With r²SCAN+rVV10, we obtain for CaSmAlO4 (I4mm) a theoretical density of 5.86 g/cm³ and a decomposition energy ΔEd (compound minus competing phases) of 9 meV/atom.
With r2SCAN, we obtain for Ta2ReNi2 (I4/mmm, tetragonal) a modulus of rigidity of 117 GPa and a Young's modulus E of 305 GPa.